CdAl4As4S [R3m], +0.75% biaxial strain in the (0001) plane
functional: r²SCAN0
computed min. direct gap: 3.338 eV

As4 In5 Sb1 [R3m, no. 160], 2 GPa
functional: GFN1-xTB (tight binding)
lowest zone-center optical phonon frequency (negative if imaginary): -29.63 cm⁻¹

As1 Bi1 Mg2 Na2 [P4mm, no. 99]
functional: TASK
remark: doubtful
reciprocal of the direction-averaged inverse hole effective mass: 0.474 m_0

Ag5 In1 [R32, no. 155]
functional: PET-MAD-S 1.6 (machine-learned potential)
remark: without LO-TO splitting
highest phonon wavenumber at q = 0 (without LO–TO splitting): 157 cm⁻¹

CrB-type nickel monoboride, under uniaxial strain of -1.5% in the [010] direction
functional: GGA-PBEsol
lowest zone-center optical phonon frequency (negative if imaginary): 212.8 cm⁻¹

Au2Ag [I4/mmm], on the lattice of Au2In
functional: vdW-DF3-opt2
density of states within about 0.2 eV of the Fermi energy: 0.272 states/eV per atom
mean carrier speed at the Fermi energy: 12.04 10⁵ m/s

Hg1 S1 Se1 Zn1 [Cc, no. 9]
functional: Stillinger-Weber (force field)
transverse elastic wave velocity in the polycrystal: 2.039 km s⁻¹
θD from the mean sound velocity: 236.2 K

Ca1 Pb2 S3 [P-3m1, no. 164]
functional: r²SCAN
volume: 25.6 Å^3/atom

Ga2Al3N3As2 [Imm2]
functional: HSE06
remark: doubtful: it includes the strain energy of another functional's geometry
formation enthalpy: -0.54 eV per atom

C1 N2 Ti6 Zr3 [C2/m, no. 12], biaxially strained by +0.8% in the (001) plane
functional: PET-MAD-S 1.6 (machine-learned potential)
strain energy per atom: 1.566 meV per atom
mean biaxial stress (tension positive): 2.116 GPa

Cd1 Li2 Se4 Si1 [I-4, no. 82]
functional: rev-vdW-DF2
CBM effective mass: 0.25 m_0

Ag1 Mg1 Sr1 [I4/mmm, no. 139]
functional: r²SCAN
ρ(300 K): 15.2 micro-ohm cm